Calculated properties

compound & symmetry & case & method & remark & result \\
\hline
FeSe$_2$ & Pa-3 & (001) face, 11.4 Å film & revPBE & doubtful & CBM depth below vacuum 4.41 eV \\
SnSi$_3$CGe$_3$ & Cm & (010) face, 3.8 Å film & PET-OMat-S (machine-learned potential) & - & surface energy σ 0.68 J/m2 \\
GaAlNAs & P222$_1$ & - & r2SCAN & - & volume per atom 16.1 Å^3/atom \\
RuGeS & Pmn2$_1$ & S$_\text{i}^{×}$ center, 24-atom cell, from the pure elements & MS2 & doubtful: it includes the strain energy of another functional's geometry & defect formation energy 3.75 eV \\
MgCd$_3$S$_2$Se$_2$ & Cm & (010) face, 8.4 Å film & HSE06@PBE & - & CBM depth below vacuum 3.88 eV \\
pyrite-type PdSe$_2$ & - & (110) face, 4.5 Å film & PBEsol & - & ionization potential (IP) 5.08 eV \\
PtPdSi & I-4m2 & neutral Si vacancy, 24-atom cell & PBE & - & D(E) averaged from about 0.4 eV below to about 0.4 eV above E$_F$ 0.271 states/eV per atom \\
rock-salt RbCl & Fm-3m & (001) surface, 16.7 Å film & PBE & - & surface energy σ 0.10 J/m2 \\
Ga2NP & Pmn21 & (100) surface, 7.0 Å film & r2SCAN & - & CBM depth below vacuum 3.53 eV \\
Ba$_2$S$_3$ & I4$_1$md & (110) face, 6.2 Å film & PBEsol & - & surface energy σ 0.52 J/m2 \\
NbO$_2$ & C2/m & (100) face, 12.4 Å film & LDA & - & D(E) averaged from about 0.2 eV below to about 0.2 eV above E$_F$ 0.395 states/eV per atom \\
CdCl2 & P-4m2 & sheet, 3 layers & PBE+D3(BJ) & - & ionization potential (IP) 7.83 eV \\
GaScAlBN$_4$ & Aem2 & - & LDA & doubtful: it includes the strain energy of another functional's geometry & energy relative to the composition-weighted average of GaAl$_2$BN$_4$ and GaSc$_2$BN$_4$ in their Aem2 forms 51.53 meV/atom \\
D88 Ti$_5$Si$_3$ & - & Ge$_\text{Si}$ center, 8.33% Ge & PBEsol & - & D(E) averaged from about 0.4 eV below to about 0.4 eV above E$_F$ 0.694 states/eV per atom \\
MnFePtNi5 & P4/mmm & Li substituting for Ni (next to 4 Mn and 8 Ni), 5% Li & PBEsol & - & lattice parameter a 3.598 angstrom; unit-cell parameter c 7.073 angstrom; ⟨d$_{NN}$⟩ (dopant site, 12-fold coordination) 2.525 angstrom; volume change per atom 0.217 % \\
CoSbS & P2$_1$3 & (001) face, 8.8 Å film & LAK & - & ionization potential (IP) 4.93 eV \\